Computed values

With r2SCAN+rVV10, we obtain for the band of the bend of GeH bonded to three Ge (8 modes per cell) at the reacting site after the step Ge-H* + MoO2Cl2 → Ge-MoO2Cl* + HCl on Ge(111) with each topmost Ge atom capped by a single H (in-plane cell area of 1.2 nm²) (remark: the product may have lower forms) a ν̃_harm of the band's lowest-wavenumber component of 563 cm-1 and an ω_harm (highest mode of the band) of 578 cm-1.
With HISS, we obtain for a substitutional Au dopant paired with a substitutional N dopant in c-Si (net spin moment: 2 μB for charge 0, 1 μB for charge -1) (remark: the spin is unsure; such values missed their lab check) an E_rel (q = 0, from the q = -1 geometry) of 0.19 eV, a Huang–Rhys factor in charge state 0, starting from the geometry of charge state -1 of 11, an effective phonon energy ħΩ in charge state 0, along the 0/-1 configuration coordinate of 16 meV, an E_rel (q = -1, from the q = 0 geometry) of 0.16 eV, a Huang–Rhys factor in charge state -1, starting from the geometry of charge state 0 of 11 and an effective phonon energy ħΩ in charge state -1, along the 0/-1 configuration coordinate of 15 meV.